DFT results

Compound, Space group, System, Theory, Remark, Result
Ca₂VO₃, "C2/m, monoclinic", -, DFT (LDA), -, maximum site-projected spin moment 2.716 μB
MnNi₃Se₄, "P4̄3m, cubic", -, hybrid DFT (HSE06), -, density of states within about 0.4 eV of the Fermi energy 0.453 states/eV per atom
Cd₆SSeTe₄, "Cm, monoclinic", "V_Cd (q = 0) center (site 2 of 6), pure-element reservoirs, 24-atom supercell", hybrid DFT (HSE06), doubtful: it includes the strain energy of another functional's geometry, defect formation energy 3.3 eV
ordered BaMg₀.₇₅Zn₀.₂₅, "P4/mmm, tetragonal", "V_Zn (q = 0) center, pure-element reservoirs, 32-atom supercell", BEEF-vdW, doubtful: it includes the strain energy of another functional's geometry, defect formation energy 0.8 eV
Ba4Bi2O, I4mm, -, DFT (r2SCAN), -, atomic volume 38 Å³/atom
Pd₂AuSn, "P4/mmm, tetragonal", "Cd_Sn center, 1 of 8 replaced", DFT (r2SCAN), -, substitution energy E_sub -0.6 eV
Sn₃Te, "P4/mmm, tetragonal", "S_Te center, 1 of 8 replaced", r2SCAN+D3(BJ), -, density of states within about 0.4 eV of the Fermi energy 0.393 states/eV per atom
Zr₅P₂Se₄, "C2/m, monoclinic", "V_Se (q = 0) center (3-fold site), calculated in a cell of 33 atoms", rVV10, -, density of states within about 0.4 eV of the Fermi energy 0.426 states/eV per atom
Zr2TiVN4, R3m, "(11-20) surface, 7.7 Å film", hybrid DFT (HSE06), -, work function φ 2.8 eV
Cd₅Zn₃Se₂Te₆, "R3m, rhombohedral", "V_Te (q = 0) center (site 1 of 6), pure-element reservoirs, 48-atom supercell", r2SCAN+SOC, doubtful: it includes the strain energy of another functional's geometry, defect formation energy 2.4 eV
TiNi₂Si₂, "P4/nmm, tetragonal", -, MACE-MPA-0 (machine-learned potential), -, atomic volume 13 Å³/atom
Mg₃BN₃ (magnesium boron nitride), "P4/mmm, tetragonal", "In_Mg center (4-fold site), 1 of 24 replaced", r2SCAN+rVV10, -, substitution energy E_sub 2.6 eV
4Hb-TaS2, P63/mmc, "Ca substituting for Ta (site 1 of 2), 1 in 12", vdW-DF-C09, doubtful: it includes the strain energy of another functional's geometry, substitution energy E_sub 0.4 eV
Fe₄Rh₅Zn, "P4/mmm, tetragonal", "(110) face, 8.4 Å thick", WC, -, net magnetic moment μ 1.7 μB per atom
Nb5Te, Cmmm, "(010) surface, 13.7 Å film", DFT-PBEsol, -, calculated bandgap energy 0.0 eV
Pb2O3, Pnma, "(001) surface, 5.9 Å film", HISS, -, IP 6.3 eV
KNa2YCl6, R3, "neutral Cl vacancy (site 1 of 2), 30-atom cell, from the pure elements", DFT (r2SCAN), -, defect formation energy 4.9 eV
Mg₃VRh₄, "R3̄m, rhombohedral", "Fe_Rh center (next to 7 Mg, 6 Rh and 1 V), 1 of 16 replaced", hybrid DFT (HSE06), -, substitution energy E_sub 3.4 eV
CrIr₂Rh, "P4/mmm, tetragonal", "V_Rh (q = 0) center, calculated in a cell of 32 atoms", DFT (r2SCAN), -, density of states within about 0.4 eV of the Fermi energy 0.884 states/eV per atom; spin polarization ratio near the Fermi energy 25.13 %; maximum site-projected spin moment 2.599 μB
Ga₇AlP₃As₅, "Cm, monoclinic", "N_P center (site 3 of 3), 1 of 6 replaced", r2SCAN+SOC, doubtful: it includes the strain energy of another functional's geometry, substitution energy E_sub 0.9 eV
BaIrAs₂, -, "film with its surfaces parallel to the (001) planes, ca. 11 Å thick, in the ordered crystal's own setting, outermost Ir sites occupied by Co", DFT-PBEsol, -, work function φ 3.3 eV
Y₂Pd₄CuGa₃, "C222, orthorhombic", "Li_Pd center (site 2 of 3), 1 of 12 replaced", DFT (r2SCAN), -, a 5.668 Å; b-axis lattice constant 5.723 Å; lattice parameter c 11.06 Å; average bond length at the dopant site (8 nearest neighbors) 2.668 Å; ΔV_atom/V_atom 0.111 %
HfTaNbC₃, "P4mm, tetragonal", "V_C (q = 0) center (next to 1 Hf, 4 Nb and 1 Ta), calculated in a cell of 48 atoms", DFT (r2SCAN), -, density of states within about 0.4 eV of the Fermi energy 0.284 states/eV per atom
MnFeSi, P3m1, "neutral Si-on-Mn antisite (14-fold site), 36-atom cell, from the pure elements", r2SCAN+rVV10, not the ground state; doubtful, defect formation energy -0.1 eV
LaY₄Al₂, "R3̄m, rhombohedral", "(101̄1) face, 9.0 Å thick", hybrid DFT (HSE06), doubtful: it includes the strain energy of another functional's geometry, specific surface energy 1.2 J/m2
In2Al2P3As, Fmm2, "neutral Al-on-In antisite, 32-atom cell", DFT (r2SCAN), -, average outward relaxation of the first-neighbor shell around the defect -0.138 Å; max. displacement of host atoms 0.146 Å
LaCrS3, Pnma, -, DFT-PBEsol, -, atomic volume 19 Å³/atom
Cd₂Zn₄S₅Se, "Pm, monoclinic", "Ga_Cd center (next to 3 S and 1 Se), 1 of 4 replaced", hybrid DFT (HSE06), -, calculated widest gap in the density of states around EF 1.950 eV; calculated HOMO-LUMO energy gap ΔEHL 0.000 eV
DyNi₂Ge₂, "I4/mmm, tetragonal", "(100) face, 4.0 Å thick", PET-OMat-S (machine-learned potential), -, specific surface energy 1.2 J/m2
Cd4HgSe5, I-4m2, -, PET-OMat-S (machine-learned potential), -, incompressibility 44 GPa
CoCl₃ (cobalt(III) chloride), -, "V_Cl (q = 0) center in a sheet, calculated in a cell of 32 atoms", DFT (r2SCAN), doubtful, IP 6.9 eV
TiV2Ge2, P4/mbm, -, DFT (LDA), -, density of states within about 0.4 eV of the Fermi energy 0.633 states/eV per atom